| formula | symmetry | system | method | remark | result |
|---|---|---|---|---|---|
| a-In–Ga–Zn–O with cation ratio In:Ga:Zn = 3:2:1 | - | O atom (bonded to 2 In, 1 Ga and 1 Zn at 1.94 to 2.18 Å), melt-quench model no. 1, without defects | HSE06 on r2SCAN geometries | such values missed their lab check; a learned potential made the glass | C_Q(¹⁷O) -2.59 MHz |
| free-standing Al2O3(100) (θ parent phase, C2/m, thickness of 6 cation layers) | - | indexed on a 11.8 × 2.9 × 5.6 Å cell, 2×1 cell, with 2 × (O replaced by NH) on each face per 33 Å² cell | r2SCAN+rVV10 | not checked against measurements | longitudinal surface stress along the 5.81 Å edge of the surface cell (negative if compressive) 2.19 N/m; surface stress perpendicular to the 5.81 Å cell edge (tensile positive) -0.26 N/m; shear surface stress abs(f_12) (axis 1 along the 5.81 Å lattice vector) 0.00 N/m |
| HfZrO4 | Pc | F on O's site next to N on O's site, polar orthorhombic phase, Hf and Zr in alternate (001) planes, charge -2, on the O site with 2 Zr at 2.04 to 2.16 Å and 1 Hf at 2.13 Å and the O site with 2 Hf at 2.12 to 2.24 Å and 2 Zr at 2.15 to 2.26 Å, atom: N with 2 Zr at 2.12 to 2.13 Å, 2 Hf at 2.12 to 2.16 Å and 3 O at 2.59 to 2.69 Å, part of the defect | PBEsol ΔSCF on r2SCAN geometries | such values missed their lab check | N 1s core-level shift with respect to N_O in the -1 charge state -0.02 eV |
| dissociation of SiH3N(CH3)2* into SiH2N(CH3)2* and H* on Si-terminated hexagonal MoSi2(10-11) | - | - | optB88-vdW//rev-vdW-DF2 | the same calculation in rev-vdW-DF2 missed its lab check | intrinsic activation energy of the surface step, from the adsorbed reactant 0.63 eV; transition-state energy referenced to the vapor-phase reactant -0.13 eV |
| m-hafnium oxide | - | Y–vacancy complex (Y_{Hf}–V_{O}), charge 0, spin 1/2, on the O site with 3 Hf at a mean 2.08 Å, about C1 symmetry, nucleus: Hf with 6 O at 2.03 to 2.22 Å, with the most spin | DD-PBE0 on HSE06 geometries | - | Voronoi atomic spin population ρ 0.290 electrons |
| amorphous In-Ga-Zn oxide (In:Ga:Zn = 3:1:1) | - | O atom (bonded to 4 In; 3.80 Å from the defect) at interstitial H (charge -1; as a hydroxyl; nearest metals In at 2.4 Å, In at 2.5 Å, In at 2.9 Å, Ga at 2.9 Å and Ga at 3.3 Å) | DFT (r2SCAN) | such values missed their lab check; a learned potential made the glass; metals trap two of the electrons, and in HSE06 such forms are almost never as stable as charge +1 | C_Q(¹⁷O) -2.20 MHz; EFG asymmetry parameter η 0.52 |
| ZnEt2 adsorbed on bare GaN(10-10) | - | coverage 0.55 per nm², reacted: split into ZnC2H5 (on N) and C2H5 (on Ga), 1 Zn-C bond opened | ωB97M-V//r2SCAN+rVV10 | not checked against measurements; other products may be lower | reactive adsorption energy from the gas (negative if exothermic) -2.86 eV |
| α-cristobalite SiO2(101) with 4.9 single silanols per nm² | - | reaction O-SiH(NMe2)2* → O-SiH(NMeCH2)* + HNMe2 (hydrogen transfer between ligands; following O-H* + SiH(NMe2)3 → O-SiH(NMe2)2* + HNMe2; the grafted Si is bonded to one O of the surface), 1.63 nm² cell | rev-vdW-DF2//r2SCAN+rVV10 | not checked against measurements; a lower path may exist; other bonds change too | E_a,rev (from adsorbed products) 1.13 eV |
| Ca adatom on a free-standing 1H-MoS2 monolayer containing a single top-layer S vacancy | - | TS for passing through the sheet | r2SCAN+rVV10 | an electronic state is unsure | signed height from the midplane of the layer, positive above -0.77 Å; electrons lost by Ca according to Bader charge analysis 1.29 e; atomic moment of calcium by Hirshfeld analysis 0.14 μ_B; net spin moment 2 μ_B; shortest Ca–S interatomic distance 2.48 Å; shortest Ca–Mo interatomic distance 2.81 Å |
| glassy Ga2O3 | - | Ga atom (neighbours O at 1.93, 1.97 and 1.98 Å; nearest metal Ga at 2.84 Å; 1.6 Å from the defect) with the most spin in its sphere at an O vacancy (charge +1; the missing O was bonded to 3 Ga; nearest metals Ga at 1.6 Å, Ga at 2.8 Å, Ga at 2.9 Å, Ga at 3.2 Å and Ga at 3.3 Å) | HSE06 on r2SCAN geometries | a learned potential made the glass; this form is never the stable one in HSE06 | s-like net spin within the atom's PAW radius 0.273 electrons; p-electron spin moment of the atom within its PAW sphere 0.108 electrons; d-projected spin population within the atomic PAW sphere 0.003 electrons |
| gaseous CrOBr2 | - | name: dibromooxochromium | B2GP-PLYP-D3(BJ)//ωB97X-D3(BJ) | the singlet is spin-contaminated, so the true gap is probably about twice this; spin-contaminated | singlet–triplet electronic energy gap (E_S − E_T) 0.01 eV |
| an adlayer of dmap on Ni/Si-terminated NiSi(111) | - | 1.54 nm² cell, dmap: 1-dimethylamino-2-propoxide | rev-vdW-DF2 | a forced packing, past saturation | work function of the adsorbate-covered surface at 4.5 per nm² 3.42 eV; adsorbate Bader charge, averaged over the adlayer, at 4.5 adsorbates/nm² -0.81 e |
| a Ge dangling bond (backed by three O) near the interface of GeO2 on Ge(001) | - | 3.7 Å into the amorphous GeO2 from interface 2, total charge 0, reaction: Ge-H + H2O → Ge-OH + H2 | hybrid DFT (HSE06) | one path at one site in one model; the products have a lower arrangement; not checked against measurements | E_TS − E_FS 1.65 eV; energy change of the reaction (products minus reactants) 0.72 eV |
| the gas-phase reaction Pt(PMe3)3 → Pt(PMe3)2 + PMe3 | - | - | CCSD(T)//PBE0-D3(BJ) | not checked against measurements | bond dissociation enthalpy (BDE) at 298 K 89.7 kJ/mol |
| amorphous Si3N4 surface with 4.3 NH2 nm⁻² and 4.3 NH nm⁻² | - | reaction [C2H3O2]* + Hf(NMe2)4 → NMe2* + [C2H3O2]Hf(NMe2)3 (Hf(NMe2)4 = tetrakis(dimethylamido)hafnium) at a full inhibitor layer of acetic acid (bound by AcOH + NH2* → C2H3O2* + NH3; 4.3 per nm²), 1.16 nm² slab cell, gas phase at 10 Pa | transition-state theory on optB88-vdW//r2SCAN+rVV10 | not checked against measurements; an unconfirmed saddle; its edge-sharing tetrahedra may be unusually reactive; one patch of a glass that a learned potential made; the slab has a lower form; with estimated vibrations | log10 of the net rate per site in s⁻¹ at 150 °C, for this reaction in the absence of competing ones -15.8; log10 of the net rate per site in s⁻¹ at 250 °C, for this reaction in the absence of competing ones -14.0; log10 of the net rate per site in s⁻¹ at 350 °C, for this reaction in the absence of competing ones -12.7 |
| the first transition state in the aqueous cleavage of the Si-Sn bond of Si(OH)3-SnH3 (a cluster model of SiGeSn) by HF | - | 3 further explicit waters, etchant at 1 mol/L, associative path; at this point: Si-F forms and H transfer | B3LYP-D4/C-PCM | - | length of the Si–Sn bond to the leaving group 2.568 Å; modulus of the imaginary frequency ω_i 158 cm^-1; length of the forming Si–F bond 2.193 Å; ∠(forming bond, bond to LG) 79 deg |
| bare cubic TaN(100), distorted | - | reaction Mo(CO)6 → Mo(CO)5* + CO*, supercell area of 1.54 nm² | r2SCAN+rVV10 | not checked against measurements; a structure isn't fully relaxed; the ideal slab's distortion is peculiar to this cell | reaction energy before product desorption, relative to the separated reactants -3.17 eV |
| rhodium silicide (RhSi) | P213 | V_Rh-V_Si divacancy | DFT-PBEsol | not checked against measurements | pairing energy (isolated defects minus complex) for Si vacancy and Rh vacancy 0.16 eV |
| a-InGaZnO4 obtained at a quenching rate of 270 K ps⁻¹ | - | Ga atom (bonded to 5 O; 3.58 Å from the defect) at an O vacancy holding two H (charge +2; as one H on metal and a hydroxyl; the missing O was bonded to 2 In and 2 Zn; nearest metals Zn at 1.7 Å, Zn at 1.9 Å, In at 2.9 Å, In at 3.4 Å and Ga at 3.5 Å) | HSE06 on r2SCAN geometries | such values missed their lab check; a learned potential made the glass; includes a lasting rearrangement of the glass | gallium-71 quadrupolar coupling C_Q 23.1 MHz |
| gas-phase reaction CH3CHCHCCH → CH2CCHCCH + H2 | - | - | optB88-vdW//PBE0-D3(BJ) | not checked against measurements | reaction enthalpy at 298 K 162.5 kJ/mol |
| iridium oxide (IrO2) | P42/mnm | Al interstitial | PBEsol on r2SCAN geometries | not checked against measurements | heat of solution of Al from bulk aluminum -0.55 eV |
| the gas-phase dissociative ionization e⁻ + In(C5Me5)Me2 → InMe2⁺ + C5Me5 + 2 e⁻ | - | - | PBE0-D3(BJ)//ωB97X-D3(BJ) | not checked against measurements | thermodynamic energy threshold E_thr at 0 K 7.99 eV |
| N on Se's site beside N on Se's site in the same plane in free-standing monolayer 2H-WSe2 | - | - | hybrid DFT (HSE06) | - | most positive stable charge state 0.00 e; lower limit of the stable charge-state range -2 e |
| gas-phase DEA reaction VO2F + e⁻ → VOF⁻ + O | - | - | B2GP-PLYP-D3(BJ)//ωB97X-D3(BJ) | not checked against measurements | thermodynamic energy threshold E_thr at 0 K 4.70 eV |